Calculated properties

LC-ωPBE-D3(BJ)/SMD//B3LYP-D4 gives the aqueous cleavage of the In-O bond of In(OH)2(H2O)-OSi(OH)3 (a cluster model of a silicate of In) by HCl (3 further explicit waters, etchant at 1 mol/L, its parts already together, an alternative to the lowest path found, a path on which the metal first binds the new group) (remark: this method missed its lab check; the metal has fewer neighbors than in many solids, so may react far more easily than its film; the metal may hold too few waters; ωB97M-V's barriers on metals are below measured ones; forms with a further bridge, which can be much lower, were left out) a Gibbs energy barrier at 25 °C (largest rise from the reactants or any minimum reached first) of 31.1 kJ/mol.
LC-ωPBE-D3(BJ)/SMD//B3LYP-D4 predicts that the aqueous oxidation of the Ge-Si bond of Ge(OH)-Si at a corner of a ten-atom cage cut from silicon and capped with H, as on a (111) face, with Si elsewhere (a cluster model of SiGe) by peracetic acid (3 additional explicit water molecules, 1 M etchant, stepwise oxidation) (remark: this method missed its lab check; ωB97M-V's barriers for Ge and SiGe are far above those from measured etch rates) has a Gibbs energy barrier at 25 °C (largest rise from the reactants or any minimum reached first) of 98.9 kJ/mol and a log10 of the Eyring rate per bond in s⁻¹ (25 °C, 1 mol/L of etchant) of -4.5.
ωB97M-V/SMD//B3LYP-D4 predicts that Sn–O bond cleavage by F⁻ in the tin silicate cluster model Sn(OH)3-OSi(OH)3 in aqueous solution (with 3 extra explicit water molecules and 1 M etchant, route where the new group first attaches to the metal) (remark: this method missed its lab check; the metal has fewer neighbors than in many solids, so may react far more easily than its film; the metal may hold too few waters; ωB97M-V's barriers on metals are below measured ones; forms with a further bridge, which can be much lower, were left out) has a Gibbs energy barrier at 25 °C (largest rise from the reactants or any minimum reached first) of 42.9 kJ/mol and a log10 of the Eyring rate per bond in s⁻¹ (25 °C, 1 mol/L of etchant) of 5.3.
ωB97M-V/C-PCM//B3LYP-D4 gives the aqueous oxidation of the Si-Si bond of SiF3-SiH2SiH3 (a cluster model of silicon) by HO2⁻ (3 further explicit waters, etchant at 1 mol/L, multistep oxidation) (remark: this method missed its lab check; another path, with a much lower barrier, may be taken instead) a Gibbs energy barrier at 25 °C (largest rise from the reactants or any minimum reached first) of 69.0 kJ/mol and a log10 of the Eyring rate per bond in s⁻¹ (25 °C, 1 mol/L of etchant) of 0.7.